{"compound": "Al2Au", "space_group": "Fm-3m", "system": "fluorite-type structure, in shear on (001) along [110], other stresses relaxed", "method": "RPBE", "remark": "not checked against measurements; in r2SCAN an instability sets in before the peak", "γ_eng at τ_peak [%]": 21}